First-principles data

BEEF-vdW run on SnPbPo2 (No. 166) (remark: doubtful: it includes the strain energy of another functional's geometry) finished: energy of formation = -0.2 eV/atom